First-principles data

A surface Hf atom (bonded to 4 O and 2 F, and to C of the adsorbate; 1.1 Å below the adsorbate-free surface's top heavy atom) beside intact adsorbed SiMe3(NHSiMe3) on monoclinic HfO2 with a fluorinated (001) face carrying bridging fluorine at an areal density of 7.6 nm⁻² (coverage 0.95 per nm²) was studied in r2SCAN on r2SCAN+rVV10 geometries (remark: one of several forms of this termination; the surface is metastable, as it has a lower form; less sure, as electrons probably drifted into a level that the hole pulls down), where its Bader atomic charge q(Hf) in the core-hole final state, hole charge counted equals 2.78 e.